Calculated properties

formula  case  functional  remark  lowest eigenvalue of the elastic dipole tensor in charge state +1, with the Fermi level at the VBM (positive for lattice expansion) [eV]  elastic dipole tensor, middle principal component, q = +1, E_F at VBM, positive if the defect expands the lattice [eV]  largest principal value of the elastic dipole tensor in charge state +1 with the Fermi level at the VBM (positive for lattice expansion) [eV]
4H-carborundum  interstitial B atom (Bᵢ), in the lowest form on its migration path  DFT (PBEsol)  not checked against measurements  1.1  1.1  9.2